* orthorhombic PdLuGe (space group Imm2, #44): r2SCAN energy of formation -0.99 eV/atom
* rhombohedral Pb2MgB2O6 (space group R-3m, #166): r2SCAN+rVV10 energy of formation -2.26 eV/atom